Ru substituting for Si at the (112)[1-10] symmetric tilt grain boundary in C11b MoSi2, 1.22 solute atoms per nm² by PBEsol (remark: not checked against measurements) => segregation energy at the most favorable site relative to the corresponding bulk MoSi2 site, negative if segregating -2.56 eV